{"formula": "AuHO2", "case": "isolated sheet, uniaxial ε = +1.5% along the shortest lattice translation", "xc": "PBE0@PBE", "remark": "doubtful", "ionization energy [eV]": 7.99}
{"formula": "ZnSnN2", "sg": "P-6m2", "xc": "PBE+D3(BJ)", "density [g/cm³]": 5.924, "mean distance to the nearest neighbour [Å]": 1.994, "lattice constant a [Å]": 3.453, "lattice constant c [Å]": 5.757, "mean distance from the Sn site to its 3 nearest neighbours [Å]": 1.994}
{"formula": "LiMgH2", "sg": "P4/mmm", "xc": "PBEsol", "remark": "without LO-TO splitting", "highest zone-center phonon [cm⁻¹]": 1470}
{"formula": "TiGe", "sg": "F-43m", "case": "on the lattice of SnGe", "xc": "r2SCAN", "calculated band gap [eV]": 0.55}